compound, space group, system, theory, remark, result
AlGa₂InSe₆, "R3, #146", under biaxial strain of +0.8% in the (0001) plane, optB88-vdW, doubtful, density of states within about 0.2 eV of the Fermi level 0.015 states/eV per atom
NiAs-type PtBi, -, -, DFT (PBE), -, density of states within about 0.2 eV of the Fermi level 0.490 states/eV per atom
TaRuBa₂O₆, "P4/mmm, #123", -, AM05, -, density of states within about 0.2 eV of the Fermi level 0.327 states/eV per atom; spin polarisation near the Fermi level -21.04 %; largest spin moment on one atom 0.676 μB
Ge₂InSbTe₅, "P3m1, #156", -, DFT-LDA, -, density of states within about 0.2 eV of the Fermi level 0.342 states/eV per atom
FeNiCo₂, "I4/mmm, #139", -, DFT-LDA, -, density of states within about 0.2 eV of the Fermi level 0.988 states/eV per atom; mean Fermi velocity 3.089 10⁵ m/s; spin polarisation near the Fermi level -62.59 %; largest spin moment on one atom 2.473 μB
Pt4SiGe3, I4mm, -, DFT (PBE), -, density of states within about 0.2 eV of the Fermi level 0.169 states/eV per atom
Cu2CdPbS4, P4mm, -, DFT-LDA, -, density of states within about 0.2 eV of the Fermi level 0.460 states/eV per atom
WTaS₂Se₂, "P3m1, #156", under biaxial strain of -1.5% in the (0001) plane, PBE+D3(BJ), -, "density of states within about 0.2 eV of the Fermi level 0.437 states/eV per atom; energy relative to the unstrained cell 7.378 meV/atom; mean in-plane stress, positive in tension -3.955 GPa"
Zn₂Zr, "Fd3̄m, #227", in the ZrFe₂ lattice, DFT (PBE), -, density of states within about 0.2 eV of the Fermi level 1.124 states/eV per atom
Ti₂SiGe₃, "C2, #5", +1% strain applied along the [001] axis, WC, -, density of states within about 0.2 eV of the Fermi level 0.373 states/eV per atom
CSi₃, "R3m, #160", under biaxial strain of +1.2% in the (0001) plane, optB86b-vdW, -, density of states within about 0.2 eV of the Fermi level 0.174 states/eV per atom; mean Fermi velocity 5.778 10⁵ m/s
Rb2WCl6, Fm-3m, on the lattice of Cs2WCl6, DFT-LDA, -, density of states within about 0.2 eV of the Fermi level 1.247 states/eV per atom
PdCoFe₂, "P4/mmm, #123", under biaxial strain of -3% in the (001) plane, DFT (PBEsol), -, density of states within about 0.2 eV of the Fermi level 0.879 states/eV per atom; mean Fermi velocity 3.091 10⁵ m/s; spin polarisation near the Fermi level -61.81 %; largest spin moment on one atom 2.821 μB
TiZrSSe₃, "P3m1, #156", at 3 gigapascals, DFT (PBE), -, density of states within about 0.2 eV of the Fermi level 0.230 states/eV per atom
PdLi, "P6̄m2, #187", -, DFT (PBEsol), -, density of states within about 0.2 eV of the Fermi level 0.324 states/eV per atom; mean Fermi velocity 7.491 10⁵ m/s
ThCr2Si2-type BaPd2As2, I4/mmm, +2.4% biaxial strain in the (001) plane, revPBE, -, density of states within about 0.2 eV of the Fermi level 0.431 states/eV per atom
NiPdSi, "P3m1, #156", "+1.5% strain along [11̄00], no Poisson relaxation", LDA (VWN), -, density of states within about 0.2 eV of the Fermi level 0.506 states/eV per atom
Ni4GeSi3, R3, +0.5% biaxial strain in the (0001) plane, DFT (PBE), -, "density of states within about 0.2 eV of the Fermi level 0.361 states/eV per atom; energy relative to the unstrained cell 0.390 meV/atom; mean in-plane stress, positive in tension 1.150 GPa"
Al₄NiRu₂Ir, "Pmm2, #25", -, DFT-LDA, -, density of states within about 0.2 eV of the Fermi level 0.214 states/eV per atom
Ru₃CoGeSi₃, "Pm, #6", in the CoPt₃GeSi₃ lattice, DFT (PBEsol), -, density of states within about 0.2 eV of the Fermi level 0.900 states/eV per atom
CoSe, "P6₃/mmc, #194", at 1.5 gigapascals, DFT (PBEsol), -, density of states within about 0.2 eV of the Fermi level 0.917 states/eV per atom; mean Fermi velocity 3.580 10⁵ m/s
Fe2PtCo, Pmmm, -, DFT (PBE), -, density of states within about 0.2 eV of the Fermi level 1.049 states/eV per atom; mean Fermi velocity 2.998 10⁵ m/s; spin polarisation near the Fermi level -55.19 %; largest spin moment on one atom 2.699 μB
Co₂PtZrSi₄, "Pm, #6", at 8 gigapascals, DFT (PBEsol), -, density of states within about 0.2 eV of the Fermi level 0.422 states/eV per atom
TaBiBa₂O₆, "P4/mmm, #123", -, SCAN, -, density of states within about 0.2 eV of the Fermi level 0.086 states/eV per atom